r2SCAN+rVV10 predicts that RbCr2OSe2 (P4/mmm) has a net magnetization of 0.00 μ_B/atom.